Computed values

compound; space group; system; method; remark; formation energy [eV atom⁻¹]
Bi2Lu2Cs2S; I4/mmm, #139; -; BLYP; doubtful: it includes the strain energy of another functional's geometry; -1.09
CrVHf4N4; Cm, #8; -; r²SCAN; -; -1.42
CuTa6C3S6; C2/m, #12; -; HSE; doubtful: it includes the strain energy of another functional's geometry; -0.98
cubic TiCs2I6; -; -; r2SCAN+D3(BJ)-ATM; -; -1.57
Hg3Mg3S2Te4; P3m1, #156; -; GGA-PBEsol; -; -0.54
Ba2HfBiO6; P-1; -; RPA@r2SCAN; -; -2.75
Zn2BaO3; Immm, #71; -; r²SCAN; -; -2.03
RuNiCo2Mo4; Pmm2, #25; -; r²SCAN; -; 0.14
CaNbVO6; P-1; P-1 order with 33% unlike pairs; r²SCAN; -; -3.00
ZnSnSi2O6; R3, #146; -; LDA; doubtful: it includes the strain energy of another functional's geometry; -2.40
ReNb2TaS8; P-6m2, #187; -; rev-vdW-DF2; -; -1.02
Y4La; R-3m, #166; -; rVV10; doubtful: it includes the strain energy of another functional's geometry; 0.03